cubic BaTiO3 in Pm-3m was studied in optB88-vdW, where its G_iso equals 113 GPa, its E_iso equals 278 GPa, its orientation-averaged Poisson's ratio equals 0.231, its elastic stiffness constant C11 equals 301 GPa, its elastic stiffness constant C12 equals 107 GPa and its elastic stiffness constant C13 equals 107 GPa. Measurements on it find a Young's modulus of 120 GPa (cubic, ceramic, above Tc), a C11 of 214 GPa (cubic) and a C12 of 140 GPa (cubic). Measurements on BaTiO3 (P4mm) find a Poisson's ratio of 0.3 (ceramic, approximate value). Measurements on BaTiO3 (tetragonal, P4mm) find a shear modulus of 67 GPa (293 K, polycrystal average from single-crystal data).

Within OFR2, zinc-blende CuI is found to have a G_iso of 16.0 GPa, an E_iso of 43.1 GPa, an orientation-averaged Poisson's ratio of 0.350, an elastic stiffness constant C11 of 60.2 GPa, an elastic stiffness constant C12 of 41.8 GPa and an elastic stiffness constant C13 of 41.8 GPa. Experimentally, CuI (F-43m) has a C11 of 45.1 GPa (sphalerite) and a C12 of 30.7 GPa (sphalerite).